DFT results

r²SCAN+rVV10 predicts that Lu2CdS4 (Fd-3m) has a lowest zone-center optical phonon frequency of 50 1/cm and a maximum phonon frequency ω_max of 355 1/cm.
r2SCAN predicts that ferroelectric lithium metaniobate (remark: with a line 83% as strong at 156 cm⁻¹) has a phonon frequency ω of the strongest Raman-active mode with 120 < ω < 400 cm⁻¹ of 252 1/cm.
r²SCAN+U predicts that Co₂V₂O₇ (cobalt(II) pyrovanadate) (P2₁/c, No. 14) has a density of 4.28 g/cm^3 and an energy relative to the most stable decomposition products of -8 meV/atom.
PBE gives Li₂NiIn (F-43m, No. 216) a theoretical bandgap of 0.00 eV.
a learned potential, which relaxed it where DFT didn't gives Sc₃AuBe₃Si₂ (P-62m, No. 189) an average atomic volume at the MLIP-relaxed geometry of 14.87 Å³/atom, a formation energy after relaxation with a machine-learned potential only of -0.609 eV atom⁻¹ and an E_hull (ML potential only, no DFT relaxation) of -10 meV/atom.
r2SCAN gives Mo₃Si₄ (I4/mmm, No. 139) a magnetic moment of 0.00 μB per atom.
HSE06 predicts that LiCd₂AsI₂ (I-4m2, No. 119) has a theoretical Eg^dir of 2.12 eV.
HSE06 gives Hg₂As₃I (C2/c, No. 15) a theoretical bandgap of 1.37 eV.
r2SCAN gives Ca₂TiO₄ (P4₂/ncm, No. 138) an average volume per atom of 12.4 Å³/atom.
r²SCAN+rVV10 predicts that Ta₂O₃(C₂O₄)₂ (C2/m, No. 12) has an average volume per atom of 13.7 Å³/atom.
r²SCAN+rVV10 gives CsAgF₆ (R-3, No. 148) a density of 4.44 g/cm^3, an energy relative to the most stable decomposition products of -39 meV/atom and a cohesion energy of 2.72 eV atom⁻¹.
r2SCAN predicts that K₃TbF₆ (R3, No. 146) has an average volume per atom of 19.3 Å³/atom.